Calculated properties

| compound | space group | system | method | result |
|---|---|---|---|---|
| Lu5Pb3Ge | Cmc21, orthorhombic | - | r²SCAN | volume 26.4 Å3/atom |
| Sc2Au3Ga5 | Cmc21 | - | r²SCAN | volume 17.9 Å3/atom |
| K8LiTe | P-3m1, trigonal | - | r²SCAN | formation energy per atom -0.36 eV atom⁻¹ |
| NiIrSi (112) surface | Pnma, orthorhombic | spin polarisation off | r²SCAN | WF 5.02 eV |
| Sc2MoB5 (151) surface | Cmcm, orthorhombic | - | r²SCAN | surface energy γ 2.53 J/m² |
| ZnBe2Te3 | Imm2 | temperature: 300 | HSE | κ_L along the highest-κ_L direction (BTE, HSE06, 300 K) 24.94 W m-1 K-1; direction-averaged LTC in the isotopically pure limit at 300 K (phonon BTE at the HSE06 level) 23.62 W m-1 K-1; relative contribution of four-phonon processes to the scattering of heat-carrying modes at 300 K, from the Boltzmann transport equation with HSE06 8.1 %; MFP below which phonons contribute 50% of κ_lat at 300 K (HSE06, BTE) 165.3 nm; BTE-calculated a-axis lattice thermal conductivity κ_L at T = 300 K at the HSE06 level 19.00 W m-1 K-1; lattice thermal conductivity along the b axis at 300 K from the Boltzmann transport equation with HSE06 24.94 W m-1 K-1 |
| CaBeSiO4 | Cc, monoclinic | - | r²SCAN | formation energy per atom -3.18 eV atom⁻¹ |
| Ag2Bi4WO10 (310) surface | Pc, monoclinic | - | r²SCAN+rVV10 | surface energy γ 0.85 J/m² |
| KTaO3 (310) surface | Pm-3m, cubic | - | r²SCAN | surface energy γ 1.11 J/m² |
| Ag2TiO3 | Cmcm, orthorhombic | - | r²SCAN+U | elastic shear modulus 16 GPa; elastic modulus (E) 43 GPa |
| TaW2GeSi5 | P4/nmm, tetragonal | - | r²SCAN | density 10.03 g/cm^3; energy relative to competing phases 53 meV per atom; cohesive energy per atom 5.96 eV atom⁻¹; total density of states (TDOS) at E_F 0.16 per eV per atom |
| Ba2Ti6O | P-3m1, trigonal | start: r²SCAN | G0W0@r²SCAN | τ_e at 2 eV (G₀W₀) 3.1 fs; inelastic mean free path of electrons at 2 eV from one-shot GW 0.4 nm; G0W0 hole lifetime at 2 eV 1.4 fs; inelastic mean free path (IMFP) of 2 eV holes from G₀W₀ 0.3 nm; inelastic mean free path of electrons at 5 eV from one-shot GW 0.2 nm |
| Sr2Bi2ZnTi3O12 | Cm, monoclinic | - | r²SCAN | formation energy per atom -2.69 eV atom⁻¹ |
| PaCuGe | P63/mmc, hexagonal | - | r²SCAN, from the Fermi surface | direction-averaged plasma frequency 1.33 eV |
| KHf2Ni2BiSb2 | P3m1 | - | r²SCAN | magnetic moment 0.00 μ_B/atom |
| ScGaAs2 | Pmc21 | - | r²SCAN | volume 25.4 Å3/atom |